First-principles data

Formula	Case	Method	Remark	Result
amorphous gallium zinc oxide with an atomic Ga:Zn ratio of 1:5	O atom (neighbours Zn at 1.93 Å (which has 4 O), Zn at 1.97 Å (4 O), Zn at 2.02 Å (4 O), Zn at 2.05 Å (4 O)), defect-free, melt-quenched sample 2	HSE06 ΔSCF on r2SCAN geometries	not checked against measurements; a learned potential made the glass	XPS chemical shift ΔE_b of the O 1s level relative to its mean in the defect-free film 0.49 eV
antipolar orthorhombic (Pbca) HfO2 with Al on 18.8% of the cation sites and compensating vacancies on 4.69% of the O sites	stress-free, one quasi-random Hf26Al6O61 cell	r2SCAN	not checked against measurements	shortest edge length of the pseudo-cubic unit cell 5.018 angstrom; intermediate-length cell edge in the pseudocubic setting 5.018 angstrom; longest pseudocubic lattice parameter 5.157 angstrom
Mo at the Σ11 [1-10] symmetric tilt grain boundary with (113) boundary plane in fcc Cu	substituted for Cu, areal solute concentration 1.18 atoms/nm²	r2SCAN	-	shortest molybdenum-copper distance 2.57 angstrom; QTAIM (Bader) atomic charge of the Mo solute 0.58 e; extra boundary-normal displacement of the grains compared with the clean boundary (positive = expansion) 0.05 angstrom
Si-Si scission by F⁻(aq) (Si model cluster: SiH2(OH)-SiH3)	3 added explicit waters, c(etchant) = 1 mol/L, along the associative path	r2SCAN-D4/SMD//B3LYP-D4	this method missed its lab check	activation free energy at 25 °C (largest rise from the reactants or any earlier minimum) 47.5 kJ mol⁻¹; log10 of the Eyring rate constant per bond (s⁻¹) at 25 °C and 1 M etchant 4.5
clean Mo(110) surface	C atom (bonded to 3 H and C) of intact adsorbed EtI, θ = 0.89 nm⁻²	RPBE ΔSCF on r2SCAN+rVV10 geometries	not checked against measurements; at best metastable, as a reacted form is lower	core-level C 1s binding-energy shift (relative to C bonded to 3 H and C in gaseous EtI, after adding the adsorbate-free surface's work function) -1.92 eV
AlN	N-site B, defect charge of -2	HSE06	-	d(B–Al) for the 3 closest Al atoms 1.91 angstrom; B–Al bond-stretching stiffness for each of the 3 Al atoms closest to B 15.4 eV/Å²; B–Al distance (4th nearest Al atom) 1.97 angstrom; k_stretch(B–Al) for the 4th nearest Al 11.6 eV/Å²
gaseous Cu(acac)(vtms)	acac: acetylacetonato, vtms: vinyltrimethylsilane	PBE0-D3(BJ)	-	permanent dipole moment 0.50 D; highest occupied molecular orbital (HOMO) energy -6.42 eV; theoretical ΔE_HOMO-LUMO 5.46 eV; zero-point energy (ZPE) 703.8 kJ mol⁻¹; molar entropy under standard conditions of pressure, 298 K 599 J/(mol K); strongest infrared absorption peak, harmonic wavenumber 1653 cm-1
clean (100)-oriented TiN surface	reaction RuO4 → RuO3* + O* at a full inhibitor layer of bis(dimethylamino)dimethylsilane (bound by SiMe2(NMe2)2 → SiC4H12N* + C2H6N*; 1.1 per nm²), less one molecule per cell,, supercell area of 1.78 nm²	rev-vdW-DF2//r2SCAN+rVV10	not checked against measurements; its electronic state is in doubt; other bonds change too	final-state energy with products adsorbed, relative to reactants at infinite separation -7.62 eV
gas-phase reaction NiCp(allyl) → Ni(allyl) + Cp	-	ωB97M(2)//PBE0-D3(BJ)	not checked against measurements; far from the other functionals	BDE at 298 K 485.5 kJ mol⁻¹
a free-standing (111) film of 5 cation layers cut from polar orthorhombic (Pca21) ZrO2	polar axis c, with 1 × (O added as a peroxide) on each face per 46 Å² cell	r2SCAN+rVV10	not checked against measurements; it may have no barrier to the lower form; only metastable	relative change in interlayer spacing from the bulk value for cation layers 1 and 2 (layer 1 at the positive face of the polarisation) 1.3 %; relative change in interlayer spacing from the bulk value for cation layers 2 and 3 (layer 1 at the positive face of the polarisation) 0.6 %; relative change in interlayer spacing from the bulk value for cation layers 3 and 4 (layer 1 at the positive face of the polarisation) 0.7 %; relative change in interlayer spacing from the bulk value for cation layers 4 and 5 (layer 1 at the positive face of the polarisation) 1.2 %
clean Co(0001) surface	Xe atom (no bond to the surface) of reacted XeF2 (split into Xe (with no bond to the surface) and 2 × F (on Co)), θ = 1.19 nm⁻²	PBEsol ΔSCF on r2SCAN+rVV10 geometries	its lab check passed, but had no case like this; other products may be lower	Xe 3d5/2 binding energy (referenced to the Fermi level, calibrated to one measured line) 669.90 eV
gaseous MoH2Cl	name: chlorodihydridomolybdenum	binary-encounter-Bethe (BEB) theory on Hartree-Fock orbitals with an ωB97M-V threshold	not checked against measurements; Hartree-Fock's electronic state may differ from DFT's	electron-impact TICS at 10 eV 0.0769 Å²; electron-impact TICS at 12 eV 0.295 Å²; electron-impact TICS at 15 eV 1.56 Å²; electron-impact TICS at 20 eV 3.92 Å²; electron-impact TICS at 30 eV 6.71 Å²; electron-impact TICS at 50 eV 8.67 Å²
InP	indium monovacancy (V_In), 1×10²⁰ cm⁻³ of defects in the -3 charge state, neglecting phonon-carrier scattering	r2SCAN + T-matrix and Boltzmann transport	this method missed its lab check on dopants that give free carriers; the defect's scattering is probably a little low; the change in the bonds probably reaches beyond the atoms calculated; a lower structure may have been missed; this charge state may not be the stable one	avg. phonon-defect relaxation rate 1/τ_def (f = 0.5 THz) 0.31 ns⁻¹; avg. phonon-defect relaxation rate 1/τ_def (f = 1 THz) 7.1 ns⁻¹; avg. phonon-defect relaxation rate 1/τ_def (f = 1.5 THz) 45 ns⁻¹; avg. phonon-defect relaxation rate 1/τ_def (f = 2 THz) 71 ns⁻¹; avg. phonon-defect relaxation rate 1/τ_def (f = 3 THz) 180 ns⁻¹
silanol-terminated SiO2 (α-cristobalite, (101) face) with 4.9 single ≡Si–OH sites per nm²	Hf atom (in HfI3; bonded to 3 I, and to 2 O of the surface) of the adsorbed product of the step O-H* + HfI4 → O-HfI3* + HI, θ = 0.61 nm⁻²	r2SCAN on r2SCAN+rVV10 geometries	the product may have lower forms	Bader effective charge of hafnium in the ground state 2.24 e; net Bader charge of the core-ionized hafnium atom, core-hole charge included 2.10 e; gain in QTAIM electron population of the adsorbate due to the core hole (exaggerates the charge transfer) 0.26
Al(CH3CH(CH2)CH3)(CH2CHCH2) adsorbed on Al/Ir-terminated IrAl(110)	-	rev-vdW-DF2	-	d_min(Al–Ir), adsorbate Al to surface Ir 2.53 angstrom; shortest Al-Al bond length at the adsorbate/surface interface 2.60 angstrom; d_min(C–Al), adsorbate C to surface Al 2.40 angstrom; d_min(C–Ir), adsorbate C to surface Ir 2.20 angstrom; max. Al-C bond length (adsorbate) 2.16 angstrom; maximum C-C bond length within the adsorbate 1.54 angstrom
CH3NCNCH3 adsorbed on silicon-terminated CoSi2(111) after deposition of 16.1 at./nm² of silicon	A = 1.12 nm²	rev-vdW-DF2	-	d_min(C–Si), adsorbate C to surface Si 2.01 angstrom; d_min(N–Si), adsorbate N to surface Si 1.77 angstrom; max. C-N bond length (adsorbate) 1.47 angstrom
elementary step CCHCHO* + * → CCHCO* + H* on Ru(0001)	-	harmonic transition-state theory on optB88-vdW//rev-vdW-DF2	the same calculation in rev-vdW-DF2 missed its lab check on barriers	log10 of the forward rate coefficient in s⁻¹ at 200 °C 9.0; log10 of the forward rate coefficient in s⁻¹ at 300 °C 9.6; log10 of the forward rate coefficient in s⁻¹ at 400 °C 10.1; log10(k_rev/s⁻¹) at 300 °C, per site at unit coverages 8.3
polar orthorhombic HfO2 (space group 29) with cation-site Mg at 3.12% and compensating O vacancies on 1.56% of the O sublattice	-1% biaxial strain relative to the polar phase's (001) plane, lowest-energy orientation for this phase, one Hf31MgO63 SQS cell	HSE06 on r2SCAN+rVV10 geometries	not checked against measurements	relative energy with respect to the ferroelectric Pca2_1 film 0.0 meV per formula unit
fluorinated wurtzite ZnO(10-10), with 11.9 F per nm²	ligand transfer F* + HI → I* + HF, which hands I to a top Zn atom (originally bonded to 4 F and 1 O), 1.34 nm² cell	ωB97M-V//r2SCAN+rVV10	r2SCAN+rVV10 missed its lab check on barriers; the surface is metastable, as it has a lower form	activation barrier relative to the adsorbed state 0.19 eV; TS energy relative to separated reactants -0.17 eV; energy barrier of the back reaction from the adsorbed products 0.82 eV; effective barrier including desorption, defined as the largest rise from any state to a later state 0.20 eV
Mn solute at the Σ5(310)[001] STGB in fcc Ir	1 solute atom per 0.94 nm²	r2SCAN	only its sign was checked against measurements	effect of solute on work of separation, per solute atom, Rice-Wang (positive = cohesion-enhancing, negative = embrittling), without solute rearrangement to other surface sites 0.00 eV; areal change in separation energy caused by the solute, with no solute rearrangement to other sites on the fracture surface 0.00 J m⁻²
reaction Ti(N(CH3)2)Cl2* → TiCl2* + N(CH3)2* on Si/Ti-terminated C54-TiSi2(131) (axes a < b < c)	-	harmonic transition-state theory on optB88-vdW//rev-vdW-DF2	the same calculation in rev-vdW-DF2 missed its lab check on barriers	log10 of the forward rate coefficient in s⁻¹ at 200 °C -0.5; log10 of the forward rate coefficient in s⁻¹ at 300 °C 1.7; log10 of the forward rate coefficient in s⁻¹ at 400 °C 3.1; log10(k_rev/s⁻¹) at 300 °C, per site at unit coverages 2.6
Ge (Fd-3m) with P on 0.781% of the Ge sites (3.4×10²⁰ cm⁻³)	periodic array of neutral dopants, at the undoped r2SCAN lattice, no spin-orbit coupling, conduction band edge taken at L	HSE06 on r2SCAN geometries	this method missed its lab check; the band edge that is followed isn't the host's outermost in this method	theoretical E_g(doped) − E_g(undoped), taken between host-like band edges -0.037 eV
α-In2Se3 bilayer with outward-facing fourfold-coordinated sides along the AbBcA BaCcB → AbBcA CbAaC sliding path	P_⊥ = 1 GPa, sites bottom → top, anions uppercase	LDA	not checked against measurements; a layer's own planes slip at some shifts, so it may keep its form only by symmetry	in-plane lattice constant held at the single-layer value 3.982 angstrom; change in the electrostatic potential rise from the vacuum below to the vacuum above -102.3 mV; half the magnitude of the change in 2D out-of-plane polarization on switching 0.453 pC/m; maximum lateral force per unit area during interlayer sliding 596 MPa
gaseous TeOBr	name: bromooxotellurium	binary-encounter-Bethe (BEB) theory on Hartree-Fock orbitals with an ωB97M-V threshold	not checked against measurements	Maxwellian electron-impact ionization rate coefficient at T_e = 2 eV 3.2e-16 m³/s; Maxwellian electron-impact ionization rate coefficient at T_e = 3 eV 2.5e-15 m³/s; Maxwellian electron-impact ionization rate coefficient at T_e = 5 eV 1.5e-14 m³/s; Maxwellian electron-impact ionization rate coefficient at T_e = 10 eV 7.3e-14 m³/s